Computed values

HfN (Fm-3m), nitrogen-site iron (FeN), rich limits set by the pure elements or spontaneous vacancies, ignoring other compounds | optB86b-vdW on r2SCAN geometries (remark: not checked against measurements) | defect formation energy of dissolved Fe, Hf-rich chemical potentials, bulk Fe reference 2.61 eV | defect formation energy of dissolved Fe, N-rich chemical potentials, bulk Fe reference 4.27 eV
Ti5Si3 (P6_3/mcm), bound Cl–vacancy pair, with the vacancy on the Ti site,, the lowest of the inequivalent Ti sites, Cl next to 5 Ti, including the vacancy's formation, Cl taken from Cl2 gas, removed Ti referred to the pure element | r²SCAN (remark: not checked against measurements; a site further from the vacancy may bind it more) | E_sol (no ZPE) 1.10 eV | zero-point-corrected energy of solution ΔE_sol 1.14 eV